Task: estimate the r²SCAN+rVV10 result for Ba<sub>7</sub>SrPt<sub>3</sub> in Cm.
Answer: formation energy per atom -0.56 eV per atom

Task: estimate the r2SCAN result for Fe<sub>3</sub>Pt<sub>2</sub> in Fdd2.
Answer: magnetization 1.71 T and degree of spin polarisation at the Fermi energy -39 %

Task: estimate the r²SCAN+rVV10 shifted to the HSE06 gap result for RhH2Cl6 in C2/c.
Answer: long-wavelength refractive index 2.23, ε<sub>inf</sub> 4.99, real refractive index (589 nm) 2.34, optical anisotropy Δn in the long-wavelength limit 0.254, Δn(589 nm) 1.420 and lowest photon energy with direct absorption coefficient α<sub>dir</sub> ≥ 1 μm⁻¹ 1.28 eV

Task: estimate the r2SCAN result for Y4Sn2Sb in I-42d.
Answer: 4d-projected local density of states at the Fermi level per eV per yttrium atom 0.93, 5s-projected local density of states at the Fermi level per eV per tin atom 0.005, 5p-projected local density of states at the Fermi level per eV per tin atom 0.089, 5s-projected local density of states at the Fermi level per eV per antimony atom 0.005 and 5p-projected local density of states at the Fermi level per eV per antimony atom 0.060